* GaScLa2O6 (P4/mmm, #123): SevenNet-l3i5 (machine-learned potential) (remark: without LO-TO splitting) top optical phonon 719 cm⁻¹